{"formula": "triclinic Mn4Al11", "xc": "DFT (r2SCAN)", "remark": "doubtful: the moment doesn't fit the electron count, so bands are partly filled on this k-mesh", "largest spin moment on one atom [μB]": 2.110}